First-principles data

In at the Σ19 (116)[1-10] symmetric tilt grain boundary in bcc Mo (substituting for Mo 1.1 Å from the boundary plane, one solute atom per 0.61 nm²) was studied in r²SCAN (remark: this method missed its lab check), where its impurity segregation energy with respect to the substitutional position in bulk Mo (negative = attractive) equals -0.55 eV.